With SCAN, we obtain for RbSrAu10 (P6/mmm) (remark: doubtful: it includes the strain energy of another functional's geometry) an energy of mixing from RbAu5 and SrAu5 in the P6/mmm structure of 9.062 meV/atom.